formula  case  method  average bond length of Ca [Å]
GaN (wurtzite), Ca content 8.33% and Hf content 8.33% of cation sites  (0001) film at +2% biaxial strain, one quasi-random Ga40Ca4Hf4N48 cell  r²SCAN+rVV10  2.289